DFT results

formula; space group; case; method; remark; highest-frequency Γ mode without LO–TO splitting [cm⁻¹]
D019 Fe3Sn; P63/mmc; -; r2SCAN; without LO-TO splitting; 266
Ta2CoRu5; I4/mmm; at 6 GPa; MACE-MPA-0 (machine-learned potential); without LO-TO splitting; 244
ZrNiCuAl; P63mc; -; EAM (force field); without LO-TO splitting; 303
SrCdCu4O6; No. 25; +3.6% biaxial strain in the (001) plane; PBEsol; without LO-TO splitting; 603
CoPtCu; No. 44; -; PBEsol; without LO-TO splitting; 235
hydrogen bromide phase III; -; -; r²SCAN+D3(BJ); without LO-TO splitting; 2320
Sc3AgAl2; No. 123; on the lattice of Sc3CuAl2; SevenNet-l3i5 (machine-learned potential); without LO-TO splitting; 298
Be3Zn2SeTe4; No. 160; -1.5% uniaxial strain along [11-20]; r2SCAN; without LO-TO splitting; 520